Calculations on a Si vacancy near the interface of SiO2 on 4H-SiC(11-20) (2.3 Å into the 4H-SiC from interface 1, at a site bonded to 4 C) with r²SCAN (remark: one site in one model; the defect moves or rebonds away from this site; a broken-symmetry spin state; the same calculation in HSE06 missed its lab check) yield an E(0/-1) − EV in terms of the 4H-SiC valence band edge of 1.82 eV.